Computed values

L10 NiFe, uniaxially strained by +1.5% along [100], zero transverse strain by DFT (PBEsol) => mean distance to the nearest neighbour 2.467 Å, shortest distance from Ni to its first shell of neighbours 2.467 Å, longest distance from Ni to its first shell of neighbours 2.504 Å
ordered In0.4Ga0.6N (space group R3m), -3.6% biaxial strain in (0001), no Poisson relaxation by DFT (PBEsol) => mean distance to the nearest neighbour 1.954 Å, shortest distance from Ga to its first shell of neighbours 1.883 Å, longest distance from Ga to its first shell of neighbours 1.950 Å